DFT results

compound & space group & system & method & nearest-neighbour K–N distance, charge state +4 [angstrom] & K displacement from the ideal lattice site, charge state +4 [angstrom] & nearest-neighbour K–N distance, charge state +3 [angstrom] & K displacement from the ideal lattice site, charge state +3 [angstrom] & nearest-neighbour K–N distance, charge state +1 [angstrom] & K displacement from the ideal lattice site, charge state +1 [angstrom] \\
\hline
Al7BN8 & Cm & potassium atom occupying a boron lattice site, ordered alloy & DD-RSH-CAM & 2.43 & 1.06 & 2.53 & 0.93 & 2.38 & 0.10 \\